Computed values

We ran rev-vdW-DF2//r2SCAN+rVV10 on the reaction O-SiH(NMe2)2* + H → O-SiH(NMe2)* + HNMe2 (ligand's removal by a hydrogen atom; following O-H* + SiH(NMe2)3 → O-SiH(NMe2)2* + HNMe2; the grafted Si is bonded to one O of the surface) on α-cristobalite SiO2(101) with 4.9 single Si-OH groups per nm² (1.63 nm² simulation cell) (remark: not checked against measurements; the saddle covers only part of the step) and found that its transition-state energy relative to the adsorbed state is 0.29 eV, its transition-state energy relative to the separated reactants is 0.16 eV, its Eb,rev referenced to the adsorbed products is 0.08 eV and its energetic span δE, max(Ej − Ei) with state j after state i, desorption included is 0.29 eV.